Calculated properties

At the hybrid DFT (HSE06) level, a Si dangling bond (backed by two Si and one Ge) near the interface of SiO2 on Si0.75Ge0.25(110) strained to Si (0.8 Å into the Si0.75Ge0.25 from interface 2, total charge 0, reaction: Si• + HF → Si-F + H) (remark: one path at one site in one model; the released atom ends up bonded, not free; not checked against measurements) shows an energy of the initial state relative to the neutral dangling bond alone and HF in the gas of 0.11 eV, an energy of the transition state relative to the neutral dangling bond alone and HF in the gas of 1.51 eV and an energy of the final state relative to the neutral dangling bond alone and HF in the gas of 0.27 eV.
At the DFT (r2SCAN) level, Mo migration by the vacancy mechanism in TiAl3 (I4/mmm) (starting from Mo on Al's site and a vacancy of Al, whose lowest pair has Mo moved to Ti's site) shows a Bader charge of Mo (in the lowest state) of -1.71 e, a magnetic moment of Mo (in the lowest state) of 0 μB, a relaxation volume (in the lowest state) of -3.8 Å³, a shortest Mo-Al distance (in the lowest state) of 2.62 Å and a shortest Mo-Ti distance (in the lowest state) of 2.73 Å.
At the HSE06 on r²SCAN geometries level, AlSb (F-43m) with Si on 3.12% of the Sb sites (5.4×10²⁰ cm⁻³) (periodic array of neutral dopants, at the undoped r2SCAN+rVV10 lattice, no spin-orbit coupling) (remark: not checked against measurements) shows a Fermi level below the valence band edge of 0.177 eV and a Fermi level below the conduction band edge of 1.872 eV.
At the HSE06//r²SCAN+rVV10 level, the reaction HCl(g) → HCl(surface, split or whole) on HCl-covered Si(111)-(2×2) adatom–rest-atom reconstruction (3.9 HCl per nm², starting from the bare surface) (1.53 nm² slab cell) (remark: r2SCAN+rVV10 missed its lab check on metals; a rebuilt layer, which a real surface needn't reach) shows a mean reaction energy (from zero up to this coverage) of -2.58 eV and a mean reaction energy (from 2.0 per nm² up to this coverage) of -2.24 eV.
At the HSE06//r²SCAN+rVV10 level, AlN(0001) with 75% of the surface Al atoms terminated by NH2 and 25% by NH3, after adsorption of 1.0 HCl/nm² (1.00 nm² slab cell) (remark: a rebuilt layer, which a real surface needn't reach; the polar slab has an unscreened field) shows a highest occupied level of the slab's upper half (relative to vacuum) of -6.35 eV and a lowest unoccupied level of the slab's upper half (relative to vacuum) of -1.22 eV.
According to hybrid DFT (HSE06), Ta on Hf's site next to interstitial H in HfO2 (Pca21) (charge -1, spin 1/2, about C1 symmetry, nucleus: O with 3 Hf at 2.05 to 2.14 Å and 1 Ta at 2.73 Å, 2.73 Å from the atom with the most spin) (remark: the electron may be partly the host's own) has a principal ¹⁷O hyperfine value (smallest in size) of -8.90 MHz, a principal ¹⁷O hyperfine value (middle in size) of -8.94 MHz, a principal ¹⁷O hyperfine value (largest in size) of -11.7 MHz and a core-polarization part of the isotropic ¹⁷O hyperfine coupling of 0.28 MHz.
At the rev-vdW-DF2 level, decomposition of adsorbed CHCCHCH(O)CCHC to adsorbed CHCCH(O)CHCCH and adsorbed atomic carbon on the Rh(100) surface shows a C-C distance in the transition state (breaking bond) of 1.65 Å, a magnitude of the transition state's imaginary frequency (rigid slab) of 206 cm-1, a net Bader charge on the adsorbate in the transition state of -1.41 e and a zero-point correction to the forward barrier of -0.10 eV.
According to hybrid DFT (HSE06), the P-B pair (P_Si–B_Si) in α-quartz silica (spin state with total moment 1 μB for defect charge +1 and 0 μB for defect charge 0, metastable form of the defect at charge 0) (remark: such barriers missed their lab check, and real ones can be far lower) has a classical capture barrier from the configuration-coordinate curves (hole capture at charge 0) of 0.02 eV and a Marcus capture barrier (hole capture at charge 0) of 0.04 eV.